First-principles data

Q: What does r2SCAN+rVV10 give for Tl₂BiAsTe₄ in P2/m, No. 10?
A: The energy separation between the two highest valence bands is 0.58 eV.

Q: What does r2SCAN give for SrOs₄Sb₁₂ in Im3̄, No. 204?
A: The mean Bader atomic volume of strontium is 19.6 Å³, the mean Bader atomic volume of osmium is 22.1 Å³ and the mean Bader atomic volume of antimony is 25.4 Å³.

Task: estimate the r2SCAN result for Y₄Ni₂Ag₅ in P2/m, No. 10.
Answer: stiffness matrix element C11 120 GPa, stiffness matrix element C12 55.1 GPa, stiffness matrix element C13 62.0 GPa, stiffness matrix element C22 90.6 GPa, stiffness matrix element C23 69.7 GPa and stiffness matrix element C33 94.2 GPa

Q: What does HSE06 give for InHf₂(PO₄)₃ in R3̄c, No. 167?
A: The calculated VBM–CBM gap is 5.59 eV.